DFT results

HISS run on Ga vacancy near the interface of SiO2 on the polar faces of GaN, 1.2 Å into the GaN from interface 2 (N-face (000-1) GaN against SiO2), site bonded to 4 N (remark: one site in one model; includes a wider rearrangement of the stack; not converged with the cell's size; the same calculation in HSE06 missed its lab check) finished: effective Hubbard correlation energy U of the defect at charge +3 = 1.43 eV, effective Hubbard correlation energy U of the defect at charge +2 = 0.75 eV, effective Hubbard correlation energy U of the defect at charge +1 = -0.17 eV